DFT results

a bilayer of GaSe-type GaInS2 (S-In-Ga-S from the bottom) on GaSe-type GaInS2 (S-Ga-In-S from the bottom) with its upper layer shifted 5/12 of the cell's long diagonal from AbbA AbbA stacking, sites lettered from the bottom, anions in capitals, AbbA BccB is at 1/3; r2SCAN+rVV10 (remark: not checked against measurements); relative energy with respect to AbbA BccB stacking: 8.11 meV per unit cell; vertical distance between the nearest atomic planes of adjacent layers: 3.147 Å; potential step (top vacuum minus bottom vacuum): 2.6 mV